First-principles data

| formula | symmetry | system | method | lattice constant a [Å] | lattice parameter b [Å] | c [Å] | crystal density [g/cm^3] | mean nearest-neighbour (NN) spacing [Å] |
|---|---|---|---|---|---|---|---|---|
| LaLi2AlO4 | C2/m, No. 12 | at 10 GPa | GGA-PBEsol | 11.45 | 3.066 | 5.696 | 4.634 | 1.893 |